compound & case & theory & remark & result \\
\hline
anatase TiO$_{2}$(001) hydroxylated to 4.7 terminal OH groups/nm² & C atom (bonded to 2 H, C and Si) of intact adsorbed Si(nPr)(OMe)3, surface coverage 0.78 nm⁻² & r2SCAN+rVV10 & the real surface's full reconstruction is left out & min. C-H bond distance 1.09 Å; largest bond length d(C–H) 1.10 Å; d_C-C 1.53 Å; bond length d(C-Si) 1.87 Å; vertical distance above the highest heavy atom of the adsorbate-free surface 2.1 Å \\
pristine TiN(100) & C atom (bonded to 3 H and Zn; one of 2 alike) of intact adsorbed ZnMe2, surface coverage 0.86 nm⁻² & r2SCAN+rVV10 & - & min. C-H bond distance 1.09 Å; largest bond length d(C–H) 1.10 Å; bond length d(C-Zn) 1.98 Å; vertical distance above the highest heavy atom of the adsorbate-free surface 2.7 Å \\
bare Cu(111) slab & C atom (in C8H13Pt; bonded to 3 H and Pt; one of 2 alike) of the adsorbed product of the step Pt(MeCp)Me3 → Pt(MeCp)Me2* + Me*, surface coverage 1.14 nm⁻² & r2SCAN+rVV10 & the product may have lower forms & min. C-H bond distance 1.09 Å; largest bond length d(C–H) 1.10 Å; bond length d(C-Pt) 2.08 Å; vertical distance above the highest heavy atom of the adsorbate-free surface 2.8 Å \\
amorphous HfO2 with 6.7 OH per nm² & C atom (in C2H5Zn; bonded to 2 H, C and Zn) of the adsorbed product of the step O-H* + ZnEt2 → O-ZnEt* + C2H6, coverage 0.84 per nm² & r2SCAN+rVV10 & one small patch, and a learned potential made the glass; the product may have lower forms & min. C-H bond distance 1.09 Å; largest bond length d(C–H) 1.10 Å; d_C-C 1.53 Å; bond length d(C-Zn) 1.94 Å; vertical distance above the highest heavy atom of the adsorbate-free surface 0.0 Å \\
bare Ir(111) slab & C atom (bonded to 3 H and C; one of 3 alike) of intact adsorbed dicobalt hexacarbonyl tert-butylacetylene, surface coverage 0.63 nm⁻² & r2SCAN+rVV10 & partly dissociated, with a bond stretched by over 18%; at best metastable, as a reacted form is lower & min. C-H bond distance 1.09 Å; largest bond length d(C–H) 1.10 Å; d_C-C 1.53 Å; vertical distance above the highest heavy atom of the adsorbate-free surface 3.2 Å \\
hydroxylated monoclinic ZrO2(-111), with 4.5 bridging OH per nm² & C atom (in C6H17HfN2O; bonded to 2 H, N and C; one of 2 alike) of the adsorbed product of the step O-Hf(NEtMe)3* + H2O → O-Hf(NEtMe)2(OH)* + HNEtMe (earlier: Hf(NEtMe)4 binds at O-H and loses NEtMe as HNEtMe), coverage 0.75 per nm² & r2SCAN+rVV10 & the product may have lower forms & min. C-H bond distance 1.09 Å; largest bond length d(C–H) 1.10 Å; bond length d(C-N) 1.46 Å; d_C-C 1.53 Å; vertical distance above the highest heavy atom of the adsorbate-free surface 3.8 Å \\
OH-terminated β-Ga$_{2}$O$_{3}$(010) with 5.8 terminal and 5.8 bridging hydroxyls per nm² & C atom (in C4H10AlO; bonded to 3 H and Al) of the adsorbed product of the step O-H* + AlMe2(OiPr) → O-AlMe(OiPr)* + CH4, surface coverage 0.73 nm⁻² & r2SCAN+rVV10 & the product may have lower forms & min. C-H bond distance 1.09 Å; largest bond length d(C–H) 1.10 Å; bond length d(C-Al) 1.99 Å; vertical distance above the highest heavy atom of the adsorbate-free surface 1.7 Å \\
Si(100)-(2×1), with one F on each dimer atom & C atom (in C9H17N2Zr; bonded to 3 H and N; one of 4 alike) of reacted ZrCp(NMe2)3 (split into C9H17FN2Zr (with F from the slab, on F) and C2H6N (on Si)), coverage 0.85 per nm² & r2SCAN+rVV10 & other products may be lower & min. C-H bond distance 1.09 Å; largest bond length d(C–H) 1.10 Å; bond length d(C-N) 1.44 Å; vertical distance above the highest heavy atom of the adsorbate-free surface 3.0 Å \\